Crystal & Symmetry & Theory & Permittivity at 633 nm (ε1) & Permittivity at 633 nm (ε2) \\
\hline
strontium calcium palladium germanide SrCaPd$_{5}$Ge$_{2}$ & P4/mmm, No. 123 & r²SCAN & -4.4 & 16 \\
lanthanum bismuth nitride La$_{4}$Bi$_{2}$N & I4/mmm, No. 139 & r2SCAN+rVV10 & 7.1 & 8.2 \\
Sc$_{3}$Ni$_{2}$RuGa$_{3}$ intermetallic & P$\bar{6}$2m, No. 189 & r²SCAN & 5.1 & 15 \\
La$_{2}$Mg$_{4}$NiRh intermetallic & Amm2, No. 38 & r²SCAN & -2.3 & 22 \\
CaPd$_{15}$Bi$_{4}$ intermetallic & P4/mmm, No. 123 & r²SCAN & -6.9 & 37 \\
Sc$_{2}$InAl intermetallic & Pmmm, No. 47 & r²SCAN & 1.9 & 17 \\
SrYRh$_{2}$In$_{4}$ intermetallic & Amm2, No. 38 & r²SCAN & -0.86 & 15 \\
Pd$_{2}$Pt$_{4}$Bi intermetallic & C2/m, No. 12 & r²SCAN & -11 & 25 \\